First-principles data

When a C atom (bonded to 3 H and Si; one of 6 alike) of intact adsorbed SiMe3(NHSiMe3) on hydroxylated monoclinic HfO2(-111), with 2.3 terminal OH and 2.3 bridging OH per nm² (coverage 0.76 per nm²) is calculated with PBEsol ΔSCF on r2SCAN+rVV10 geometries (remark: its lab check passed, but had no case like this), the core-level C 1s binding energy (from the vacuum level of the adsorbate-free surface, calibrated to one measured line) is 289.31 eV.